Simulation summary

Neutral interstitial hydrogen in FeLiO$_{3}$ (R-3) (cell size N$_{atoms}$ = 40) was studied in DFT-HSE06 (remark: doubtful), where its computed largest E$_{g}$ near the Fermi energy equals 1.998 eV. the AsMnRu$_{2}$(110) surface (Fm-3m) (d$_{slab}$ = 4.2 Å) was studied in DFT-r2SCAN (remark: doubtful), where its average DOS within approximately ±0.2 eV of the Fermi level equals 0.863 states/eV per atom, its spin polarization around the Fermi energy equals 54.01 % and its largest single-site spin moment (m$_{max}$) equals 4.090 μB.